First-principles data

| formula | space group | system | functional | remark | work function [eV] | experimental value |
|---|---|---|---|---|---|---|
| TaO2 | I4_1/amd | (110) face, thickness t = 7.1 Å | r2SCAN meta-GGA | doubtful | 3.52 | - |
| FePd | R-3m | (11-20) surface, 5.3 Å film | GGA-PBEsol | - | 4.52 | - |
| HfTa2Ge2Si4 | - | (001)-oriented slab, ~13 Å thick, indexed on the ordered crystal's axes, outermost Si replaced by Ti | GGA-PBEsol | - | 4.91 | - |
| Ti2SiGe | C2/m | (100) face, thickness t = 6.5 Å | GGA-PBEsol | - | 3.71 | - |
| La2NiS4 | I4/mmm | (100) face, thickness t = 11.7 Å | PW91 | - | 4.95 | - |
| C16 Zr2Ni | - | (101) face, thickness t = 6.1 Å | PW91 | - | 2.96 | - |
| Sc2VN3 | P-3m1 | (10-10) surface, 7.9 Å film | GGA-PBE | - | 2.82 | - |
| CaF2-type CoSi2 | - | (110) face, thickness t = 9.4 Å | DFT-LDA | - | 5.11 | CoSi2 (Fm-3m): work function = 4.55 eV (polycrystal) |
| MnP | - | (001)-oriented slab, thickness: approx. 9 Å | GGA-PBEsol | - | 5.01 | - |
| Zr2NbMoC4 | C2/m | (010) face, thickness t = 6.4 Å | GGA-PBE | - | 3.55 | - |
| IrNi2Cu | Pmmm | (110) face, thickness t = 8.5 Å | DFT-LDA | doubtful | 5.50 | - |
| BiSbSe3 | - | neutral Bi-on-Se antisite (next to 3 Bi) in a sheet, under +1.5% of biaxial strain in its plane, 35-atom cell | RPBE | doubtful | 5.22 | - |
| TiNbGeSi3 | C2 | (100) face, thickness t = 8.4 Å | GGA-PBEsol | - | 4.36 | - |
| Ti2SeS | Imm2 | (100) face, thickness t = 10.0 Å | GGA-PBE | - | 3.69 | - |
| MoSiC2 | R3m | (11-20) face, thickness t = 9.3 Å | GGA-PBE | - | 4.57 | - |
| WSiC2 | R3m | (11-20) surface, 7.8 Å film | GGA-PBEsol | - | 4.70 | - |